Computed values

Compound & Symmetry & Functional & Remark & Result \\
\hline
BaSiSe$_{3}$ & P2$_{1}$/c & r2SCAN+rVV10 & - & number of electrons in occupied 5p states per Ba atom 6.0; occupied Ba 5p band center relative to the valence band maximum -12.45 eV; number of electrons in occupied 3p states per Si atom 2.3; number of electrons in occupied 4p states per Se atom 4.8; occupied Se 4p band center relative to the valence band maximum -1.81 eV \\
CrBaNaH$_{6}$ & F$\bar{4}$3m & r²SCAN & - & electron band mass 1.70 m_0 \\
InKCs$_{2}$Sb$_{2}$ & Ibam & r2SCAN+rVV10 & - & EFG V$_{zz}$ (Cs) -6.95 ×10²¹ V/m²; EFG asymmetry (Cs) 0.37; absolute value of eQV_zz/h at the cesium nucleus 0.576 MHz; maximum cesium nuclear quadrupole resonance (NQR) frequency 0.122 MHz; EFG V$_{zz}$ (K) 2.25 ×10²¹ V/m²; EFG asymmetry (K) 0.80 \\
Ru$_{6}$CoV$_{5}$ & Cmmm & r²SCAN & - & (ρλ)_max (worst transport axis) 16.6 ×10⁻¹⁶ Ω m²; degree of transport spin polarisation -32 % \\
K$_{2}$ZnBr$_{4}$ (potassium tetrabromozincate) & P2$_{1}$ & r2SCAN+rVV10 & - & electron effective mass at 8° from the c axis 0.38 m_0; electron m* (∥ b) 0.40 m_0; electron eff. mass (8° off the (100) normal) 0.44 m_0 \\
RuRb$_{2}$I$_{2}$Cl$_{4}$ & C2/m & r2SCAN+rVV10 & - & distance to the convex hull 25 meV per atom; cohesive energy 3.14 eV atom⁻¹; ρ 3.98 g/cm^3; formation energy per atom including spin-orbit coupling -1.306 eV atom⁻¹ \\
Zn$_{3}$Sr$_{5}$ & P4/mmm & r²SCAN & metallic, and in good metals electrons carry most of the heat & electronic thermal conductivity LσT at room temperature (Wiedemann–Franz) 27 W m-1 K-1; bulk/shear modulus ratio 1.53; longitudinal wave speed c$_{L}$ 3.25 km/s; transverse sound velocity 1.92 km/s; average speed of sound 2.13 km/s; Θ$_{D}$ 193 K; minimum phonon thermal conductivity 0.37 W m-1 K-1 \\
vacancy-ordered double perovskite rubidium hexabromoplatinate & Fm$\bar{3}$m & r2SCAN+rVV10 & - & electron effective mass m$_{n}$* (density of states) 0.98 m_0; effective density of states in the conduction band at room temperature 2.4e+19 cm^-3; gap to the next-higher conduction band 1.08 eV; hole effective mass m$_{p}$* 1.4 m_0; m$_{h}$* (DOS) 5.7 m_0; effective valence band density of states (300 K) 3.4e+20 cm^-3 \\
KAsTeO6 & P312 & r²SCAN & - & absolute value of eQV_zz/h at the oxygen nucleus 7.28 MHz; maximum oxygen nuclear quadrupole resonance (NQR) frequency 1.94 MHz \\
Cu$_{2}$Sr$_{3}$Si$_{4}$ & C2/m & r²SCAN & - & avg. Bader charge (Sr) 1.38 e; avg. Bader charge (Cu) -0.57 e; avg. Bader charge (Si) -0.75 e \\
RhCuSe$_{2}$ & P2$_{1}$/m & r²SCAN & - & effective mass of electrons at an angle of 12° to the normal of the ab plane 0.26 m_0; electron m* (∥ b) 0.31 m_0; m$_{e}$* (12° from [100]) 0.37 m_0 \\
VSrHO$_{2}$ & P4/mmm & HSE & - & calculated E$_{g}$ 2.21 eV \\
Ga$_{4}$Ag$_{6}$Mg & P$\bar{6}$m2 & r²SCAN & - & number of electrons in occupied 4d states per Ag atom 9.8; band center ε_4d − E$_{F}$ of occupied Ag states -5.37 eV; number of electrons in occupied 4s states per Ga atom 1.4; band center ε_4s − E$_{F}$ of occupied Ga states -6.46 eV; number of electrons in occupied 4p states per Ga atom 2.5; band center ε_4p − E$_{F}$ of occupied Ga states -3.37 eV \\
MnCrSb$_{2}$ & P$\bar{3}$m1 & r²SCAN & - & net spin moment 1.76 μB per atom \\
Cr$_{3}$KO$_{5}$ & C2/m & r2SCAN+U & - & electron band mass 5.40 m_0 \\
EuRh2P2 & I4/mmm & r²SCAN & - & unscreened plasma energy of the conduction electrons 2.84 eV; smallest principal Drude plasma energy ħω_p 2.34 eV; lowest plasmon energy ħω_pl 16.92 eV; −ε$_{1}$/ε$_{2}$ at 633 nm 0.04; solar absorptance of an opaque sample 45 %; VLT (10 nm film) 31 % \\